{"formula": "rutile GeO2:Sb (P42/mnm) with Sb_Ge on 2.08% of Ge sites, 7.5×10²⁰ cm⁻³", "case": "periodic neutral impurities, r2SCAN lattice of the undoped host, spin-orbit coupling neglected", "xc": "r²SCAN", "remark": "not checked against measurements", "free electrons per dopant": 1}
{"formula": "clean AlN(10-10)", "case": "Ta atom (bonded to 5 Cl, and to 2 N of the surface) of intact adsorbed TaCl5, adsorbate coverage of 1.08 per nm²", "xc": "PBEsol ΔSCF on r2SCAN+rVV10 geometries", "remark": "its lab check passed, but had no case like this; partly dissociated, with a bond stretched by over 18%; its calibration, in a metal, may not carry over; at best metastable, as a reacted form is lower; less sure, as electrons probably drifted into a level that the hole pulls down; less sure for a transition metal in a compound", "BE(Ta 4f7/2) relative to E_vac of the surface prior to adsorption (single-line experimental calibration) [eV]": 30.84}
{"formula": "monoclinic ZrO2", "sg": "P2_1/c", "case": "Sr on the Zr site, charge -1, spin 1/2, about C1 symmetry, nucleus: Zr with 7 O at 2.03 to 2.44 Å, 2.04 Å from the atom with the most spin", "xc": "PBEsol on HSE06 geometries", "remark": "this charge is never the stable one", "⁹¹Zr quadrupole coupling constant C_Q [MHz]": 28.4, "integrated spin magnetization in the atom's Voronoi volume [electrons]": -0.012}
{"formula": "bixbyite-structured Y2O3 (111) surface without adsorbates", "case": "etch step *Y + *OH + HBr(g) → *Y-Br + H2O(g) (HBr turning OH into H2O; once the site has reacted with 1 HBr), cell area 1.94 nm²", "xc": "rev-vdW-DF2//r2SCAN+rVV10", "remark": "not checked against measurements", "energy of adsorption before reaction (negative = favourable) [eV]": -0.31, "reaction energy ΔE_r (free reactants → free products) [eV]": -0.32, "reaction energy ΔE_r (free reactants to adsorbed products, desorption excluded) [eV]": -0.87, "energy required to desorb the volatile reaction product [eV]": 0.55}
{"formula": "reaction Hf(CpH)Cl2* → HfCl2* + CpH* on Hf/N-terminated HfN(100)", "xc": "optB88-vdW//rev-vdW-DF2", "remark": "the same calculation in rev-vdW-DF2 missed its lab check; only an estimate, as no saddle converged", "transition-state energy relative to the adsorbed reactant [eV]": 0.86}
{"formula": "gas-phase dissociative electron attachment e⁻ + SbMe2(OiPr) → SbMe2⁻ + OiPr", "xc": "B2GP-PLYP-D3(BJ)//ωB97X-D3(BJ)", "remark": "not checked against measurements", "minimum energy thermochemically required for the reaction at 0 K [eV]": 2.28}
{"formula": "V_O–H complex near the SiO2/GaN(1-100) interface", "case": "0.7 angstroms inside the SiO2 (amorphous) from interface 1", "xc": "HSE06", "remark": "one site in one model; not checked against measurements", "energy released on binding a free H atom, with the defect in charge state +1 both before and after [eV]": 3.51, "H removal energy referenced to the free atom at E_F = (E_c + E_v)/2 of GaN (positive if bound) [eV]": 3.10, "binding energy with respect to free atomic hydrogen for a Fermi level at the GaN conduction-band edge (positive means favourable) [eV]": 1.50}
{"formula": "the reaction CH3CCHC(CH2)O* → CH2CCHC(CH2)O* + H* on Al-terminated NiAl(100)", "xc": "r2SCAN+rVV10//rev-vdW-DF2", "remark": "not checked against measurements", "reaction energy for separately adsorbed reactants and products [eV]": -0.47}
{"formula": "H-transfer step from adsorbed HCO to the Rh(100) surface, HCO* → CO* + H*", "xc": "rev-vdW-DF2", "transition-state C–H bond length for the bond being broken [angstrom]": 1.43, "magnitude of the imaginary vibrational wavenumber at the saddle point, slab kept rigid [cm⁻¹]": 640, "transition-state net Bader charge of the adsorbate [e]": -0.46, "ΔZPE‡ (forward) [eV]": -0.14}
{"formula": "W2C", "sg": "P-31m", "case": "Pt migration by the vacancy mechanism, on W's site, paired with a vacancy of W", "xc": "RPBE on r2SCAN geometries", "remark": "not checked against measurements", "solute–vacancy binding energy (positive = attractive) [eV]": 0.30}
{"formula": "ZnInGaO4", "sg": "R3m", "case": "Ag on Zn's site, ordered model, charge +1, no free-carrier scattering, 1e20 defects/cm³", "xc": "r2SCAN + T-matrix and Boltzmann transport", "remark": "this method missed its lab check on dopants that give free carriers; the defect's scattering is probably a little low; the real, disordered material conducts heat much less well", "average phonon-defect scattering rate at 0.5 THz due to force-constant changes only [ns⁻¹]": 0.044, "average phonon-defect scattering rate at 1 THz due to force-constant changes only [ns⁻¹]": 0.77, "average phonon-defect scattering rate at 1.5 THz due to force-constant changes only [ns⁻¹]": 5.5, "average phonon-defect scattering rate at 2 THz due to force-constant changes only [ns⁻¹]": 38, "average phonon-defect scattering rate at 3 THz due to force-constant changes only [ns⁻¹]": 69, "average phonon-defect scattering rate at 4 THz due to force-constant changes only [ns⁻¹]": 48}
{"formula": "GaP", "sg": "F-43m", "case": "P knock-on, [0.32 -0.48 1] recoil in a 144-atom cell at 0 K, 4-fold Ga coordination, launched 26° from the vector to a bonded neighbour, initial line of flight passing 1.0 Å from the Ga atom 2.1 Å ahead", "xc": "r2SCAN molecular dynamics", "remark": "may be off, as a trajectory didn't conserve energy well", "max. KE of any other atom (E_PKA = 39.1 eV) [eV]": 10.5}
{"formula": "a-In–Ga–Zn–O with cation ratio In:Ga:Zn = 2:1:2", "case": "O atom (bonded to 2 In and 1 Zn; 3.22 Å from the defect) at an O vacancy (charge +2; the missing O was bonded to 1 In, 1 Ga and 2 Zn; nearest metals Ga at 2.1 Å, Zn at 2.4 Å, In at 2.6 Å, Zn at 2.8 Å and In at 3.1 Å)", "xc": "LAK on r2SCAN geometries", "remark": "such values missed their lab check; a learned potential made the glass; includes a lasting rearrangement of the glass", "NQCC C_Q for ¹⁷O [MHz]": 3.65}
{"formula": "diamond cubic Si", "sg": "Fd-3m", "case": "Pt on Si's site next to interstitial Li, net spin 0 μB at charge +1 and 1 μB at charge 0", "xc": "r²SCAN", "remark": "the spin is unsure", "ΔQ (+1/0) [amu^½ Å]": 1.36, "max. atomic displacement, +1/0 [angstrom]": 0.08}
{"formula": "a-La2Hf2O7", "case": "reaction Hf-O + H2O → Hf-OH + H-O of one molecule with one Hf-O bond, one representative 2.27 Å bond forming angles of 90°, 97° and 171° at O, with 6 O ligands on the attacked Hf and 2 Hf and 2 La on the leaving O", "xc": "r2SCAN+rVV10", "remark": "this method missed its lab check on reaction energies; a learned potential made the glass; other bonds change too; the search is unsure in glasses with a metal; the molecule falls apart with no barrier; the energy may include a settling of the glass", "Δ_rG at 25 °C and gas partial pressures of 1 bar each [eV]": 0.04, "Δ_rG at 400 °C and gas partial pressures of 1 bar each [eV]": 0.70, "Δ_rG at 900 °C and gas partial pressures of 1 bar each [eV]": 1.55}
{"formula": "OH⁻-mediated Si–O bond scission in the SiO2 model cluster SiF3-OSiH3 in water", "case": "associative attack at 1 molar etchant, with 2 more water molecules included explicitly", "xc": "ωB97M-V/SMD//B3LYP-D4", "remark": "this method missed its lab check", "Gibbs energy of activation at 25 °C taken as the largest increase from the reactants or any preceding minimum [kJ mol⁻¹]": 72.1, "per-bond log10 TST rate (rate in s⁻¹) for 1 M etchant at T = 25 °C": 0.2}